Simulation summary

r²SCAN run on Ta2BS2 (P-3m1), wavelength: 633, thickness: 10 finished: C* value in CIELAB colour space = 9, total solar absorptance of a smooth, flat surface = 56 %, visible light transmittance of a 10 nm thick film = 60 %, energy width of the hyperbolic regime = 1.30 eV
GGA-PBEsol run on SrHg₂Tl intermetallic (Fm3̄m, cubic), wavelength: 532, thickness: 10 finished: C* value in CIELAB colour space = 9, total solar absorptance of a smooth, flat surface = 28 %, visible light transmission (VLT) at 10 nm film thickness = 29 %, energy width of the hyperbolic regime = 0.00 eV, ΔR between polarizations at 532 nm = 0 points
GGA-PBE run on K₂Ga₆Ge (potassium gallium germanide) (P6/m, hexagonal), wavelength: 633, thickness: 10 finished: C* value in CIELAB colour space = 3, total solar absorptance of a smooth, flat surface = 29 %, visible light transmission (VLT) at 10 nm film thickness = 59 %, energy width of the hyperbolic regime = 2.38 eV, ΔR between polarizations at 633 nm = 74 points
GGA-PBEsol run on ThCr2Si2-type Ir₂LaSi₂, wavelength: 633, thickness: 10 finished: C* value in CIELAB colour space = 3, total solar absorptance of a smooth, flat surface = 49 %, visible light transmission (VLT) at 10 nm film thickness = 28 %, energy width of the hyperbolic regime = 0.00 eV, ΔR between polarizations at 633 nm = 9 points
GGA-PBEsol run on BaGe3 (Pm-3m), wavelength: 800, thickness: 10 finished: C* value in CIELAB colour space = 0.00, total solar absorptance of a smooth, flat surface = 22 %, visible light transmission (VLT) at 10 nm film thickness = 15 %, energy width of the hyperbolic regime = 0.00 eV, ΔR between polarizations at 800 nm = 0 points
GGA-PBEsol run on BaPdAl (P4/nmm), wavelength: 633, thickness: 10 finished: C* value in CIELAB colour space = 9, total solar absorptance of a smooth, flat surface = 34 %, visible light transmission (VLT) at 10 nm film thickness = 36 %, energy width of the hyperbolic regime = 0.00 eV, ΔR between polarizations at 633 nm = 5 points
r²SCAN run on Pd₃Ga intermetallic (Pm3̄m, cubic), wavelength: 633, thickness: 10 finished: C* value in CIELAB colour space = 3, total solar absorptance of a smooth, flat surface = 38 %, visible light transmission (VLT) at 10 nm film thickness = 13 %, energy width of the hyperbolic regime = 0.00 eV, ΔR between polarizations at 633 nm = 0 points, average C_abs/V of a small sphere in water (λ = 400–700 nm) = 11.9 μm² per μm³
GGA-PBE run on MgGaAl intermetallic (Pnma, orthorhombic), wavelength: 633, thickness: 10 finished: C* value in CIELAB colour space = 1, total solar absorptance of a smooth, flat surface = 24 %, visible light transmittance of a 10 nm thick film = 8 %, energy width of the hyperbolic regime = 0.00 eV
GGA-PBE run on LiMg₂In intermetallic (Pmmn, orthorhombic), wavelength: 250, thickness: 10 finished: C* value in CIELAB colour space = 1, total solar absorptance of a smooth, flat surface = 23 %, visible light transmittance of a 10 nm thick film = 14 %, energy width of the hyperbolic regime = 0.00 eV
r2SCAN+D4 run on HfSbTe (Immm), wavelength: 633, thickness: 10 finished: C* value in CIELAB colour space = 4, total solar absorptance of a smooth, flat surface = 52 %, visible light transmittance of a 10 nm thick film = 28 %, energy width of the hyperbolic regime = 0.00 eV
GGA-PBEsol run on ScRh₆Ir intermetallic (Fm3̄m, cubic), wavelength: 633, thickness: 10 finished: C* value in CIELAB colour space = 8, total solar absorptance of a smooth, flat surface = 21 %, visible light transmission (VLT) at 10 nm film thickness = 15 %, energy width of the hyperbolic regime = 0.00 eV, ΔR between polarizations at 633 nm = 0 points, average C_abs/V of a small sphere in water (λ = 400–700 nm) = 10.6 μm² per μm³
GGA-PBEsol run on BaPd₂P₂ (barium palladium phosphide) (P4/mmm, tetragonal), wavelength: 633, thickness: 10 finished: C* value in CIELAB colour space = 5, total solar absorptance of a smooth, flat surface = 52 %, visible light transmittance of a 10 nm thick film = 43 %, energy width of the hyperbolic regime = 0.00 eV
GGA-PBEsol run on BaRe2P2 (I4/mmm), wavelength: 532, thickness: 10 finished: C* value in CIELAB colour space = 13, total solar absorptance of a smooth, flat surface = 47 %, visible light transmission (VLT) at 10 nm film thickness = 37 %, energy width of the hyperbolic regime = 0.41 eV, ΔR between polarizations at 532 nm = 3 points
r²SCAN run on MoTc₃Al₂B₄ (molybdenum technetium aluminum boride) (Amm2, orthorhombic), wavelength: 633, thickness: 10 finished: C* value in CIELAB colour space = 2, total solar absorptance of a smooth, flat surface = 50 %, visible light transmission (VLT) at 10 nm film thickness = 13 %, energy width of the hyperbolic regime = 0.00 eV, ΔR between polarizations at 633 nm = 12 points
GGA-PBEsol run on MgAuGa₄ intermetallic (I4/mcm, tetragonal), wavelength: 633, thickness: 10 finished: C* value in CIELAB colour space = 0.00, total solar absorptance of a smooth, flat surface = 25 %, visible light transmission (VLT) at 10 nm film thickness = 11 %, energy width of the hyperbolic regime = 0.00 eV, ΔR between polarizations at 633 nm = 11 points, average C_abs/V of a small sphere in water (λ = 400–700 nm) = 7.3 μm² per μm³
GGA-PBEsol run on Pd₆Tl₂B (palladium thallium boride) (Fm3̄m, cubic), wavelength: 633, thickness: 10 finished: C* value in CIELAB colour space = 10, total solar absorptance of a smooth, flat surface = 37 %, visible light transmission (VLT) at 10 nm film thickness = 29 %, energy width of the hyperbolic regime = 0.00 eV, ΔR between polarizations at 633 nm = 0 points